First-principles data

Q: What does HSE06@PBE give for rhombohedral Cs6OCl4 (R-3c, rhombohedral) (+2% uniaxial strain along [0001])?
A: The theoretical minimum direct band gap is 3.714 eV.

Task: estimate the DFT (PBE) result for tetragonal Nb2CN (P4/mmm, tetragonal).
Answer: near-Fermi-level density of states (DOS, window half-width ≈ 0.2 eV) 0.453 states/eV per atom and Fermi velocity averaged over the Fermi surface 7.610 10⁵ m/s